Computed values

Task: estimate the DFT-r2SCAN result for Rh on Ta's site in TaC (space group Fm-3m).
Answer: Bader charge on Rh 0.57 e, Rh site moment, m(Rh) 0 Bohr magnetons, relaxation volume ΔV_rel -0.6 Å^3 and nearest Rh–C separation 2.24 angstrom

Q: What does r2SCAN on r2SCAN+rVV10 geometries give for a surface Rh atom (bonded to 9 Rh, and to W of the adsorbate; 0.2 Å above the adsorbate-free surface's top heavy atom) beside the adsorbed product of the step WF5* → WF4* + F* (earlier: WF6 dissociates at its bond to F) on bare Rh(111) (coverage 1.01 per nm²) (remark: the product may have lower forms)?
A: The net Bader charge of the rhodium atom in the ground state is -0.32 e and the Q_Bader of Rh (final state, incl. core-hole charge) is -0.42 e.